DFT results

elpasolite VKRb2F6, uniaxial strain ∥ [111]: -2.4% by PBEsol => density of states within about 0.2 eV of the Fermi level 0.753 states/eV per atom, spin polarisation near the Fermi level 100 %, largest spin moment on one atom 1.841 μB, energy relative to the unstrained cell 0.914 meV/atom, uniaxial stress, positive in tension -0.666 GPa